Computed values

initially bare TiN(100), then modified (N replaced by 3 F: 1.4 per nm²), recoil ejection of F from the surface, kick along the outward normal to the F atom, which has 5 F-Ti bonds to the surface and lies 2.01 Å below the highest atom, 0.71 nm² cell at 0 K, one trajectory after a recoil of 9.946 eV by r²SCAN molecular dynamics → restoring force on F at 5.41 fs 1.73 eV/Å, restoring force on F at 11.08 fs 3.77 eV/Å, restoring force on F at 16.33 fs 4.17 eV/Å, restoring force on F at 23.67 fs 2.13 eV/Å, restoring force on F at 32.08 fs 1.57 eV/Å, restoring force on F at 39.88 fs 1.38 eV/Å